Computed values

compound & symmetry & case & functional & result \\
\hline
Ca2Be3N3F & Cmce & temperature: 300, grain: 20 & r²SCAN & lattice contribution to the c-axis thermal conductivity at 300 K from Boltzmann transport theory at the r2SCAN level 9.83 W/m·K \\
Mg2B & P-3m1 & - & r²SCAN & G-modulus 45 GPa; Young's modulus 112 GPa \\
NaBaTiNbO6 & Cm & - & HSE & calculated bandgap energy 3.68 eV \\
Mg5ZnSb4 & Pm & - & perturbation theory (r2SCAN) & electronic dielectric constant supplied to AMSET 13.1 \\
Mn2MgF6 & R3 & - & r2SCAN+U & G-modulus 24 GPa; Young's modulus 62 GPa \\
WTeSe & P6_3mc & - & r2SCAN+rVV10 & magnetization M 0.00 Bohr magnetons per atom \\
Th4Ca2P5 & P-3m1 & - & r²SCAN & volume 27.4 Å³/atom \\
Be3CoSe4 & P-43m & temperature: 300 & r²SCAN & 4ph scattering rate Γ_4ph normalised by the total rate for heat-carrying modes at 300 K (BTE with r2SCAN force constants) 6.2 %; r2SCAN BTE mean free path Λ50 at 50% thermal conductivity accumulation at 300 K 148.9 nm \\
Al9Co2Sr(010) slab & Cmc2_1 & spin-paired calculation & r²SCAN & surface energy σ 0.73 J m-2 \\
Ti8Ir5Ag3Sn6As2 & I-43m & - & HSEsol & calculated smallest direct band-gap energy Eg,dir 1.08 eV; mass density 9.34 g/cm3 \\
PdGe2O6 & Pbcn & - & Boltzmann equation in r2SCAN & off-diagonal share of the lattice thermal conductivity at 300 K from r2SCAN Boltzmann transport 2.80 %; ratio of largest to smallest principal lattice thermal conductivity at 300 K from the phonon Boltzmann equation at the r²SCAN level 1.31; r2SCAN BTE phonon thermal conductivity κph in the direction of poorest heat conduction at 300 K 22.63 W/m·K; average phonon linewidth-to-frequency ratio at 300 K from the Boltzmann transport equation with r2SCAN 0.75 %; directionally averaged lattice thermal conductivity κL at 300 K from the r2SCAN phonon BTE 26.77 W/m·K; r2SCAN orientationally averaged lattice thermal conductivity κ_lat for 20 nm grains at 300 K 6.8 W/m·K \\
Ba2CsGeO4F(110) slab & I4/mcm & - & r²SCAN & surface energy σ 0.64 J m-2 \\